Calculated properties

r2SCAN meta-GGA predicts that Sc2RhPd [P4/mmm] has a bulk modulus of 134 GPa.